First-principles data

With MACE-MPA-0 (machine-learned potential), we obtain for the SnGe2(100) surface (Imma, no. 74) (8.4-Å-thick slab passivated with hydrogen) an E_surf with the bulk solid and H2 molecules as reference states of 0.288 J/m².